formula & case & functional & remark & Franck–Condon (vertical) charge transition level, 0 → +1, above the Si$_{0.5}$Ge$_{0.5}$ valence band edge [eV] & reorganization energy in the final charge state, q = 0 → +1 [eV] & mass-weighted displacement ΔQ between charge states +1 and 0 [amu^½ Å] \\
\hline
interstitial H near the interface of SiO2 on Si0.5Ge0.5(001) strained to Si & 4.0 Å into the Si0.5Ge0.5 from interface 2, bonded to 2 Si at charge +1, bonded to 1 Si at charge -1 & HSE06 & one site in one model; a metastable level; its depth differs with its charge; this method missed its lab check; includes rebonding & 0.20 & 0.39 & 8.5 \\